## α-cristobalite SiO2(101) with 4.9 NH2 per nm², band of the rock of CH3 bonded to C (mixed with the rock of CH2 bonded to C and N; the 3rd highest in wavenumber of 3 such; 2 modes per cell) at the reacting site after the step N-H* + Hf(NEtMe)4 → N-Hf(NEtMe)3* + HNEtMe, 1.6 nm² cell
rev-vdW-DF2 results
remark: such values missed their lab check in r2SCAN+rVV10; one of several forms of this termination; the product may have lower forms
harmonic wavenumber (intensity-weighted mean): 774 cm-1